{"compound": "S diffusion along the Σ3 (111)[1-10] symmetric tilt grain boundary in fcc Ir", "method": "PBEsol", "remark": "the same calculation in r2SCAN missed its lab check; the defect probably lies lower away from the boundary", "energy of the S interstitial or interstitialcy above the most stable state of S there [eV]": 2.60}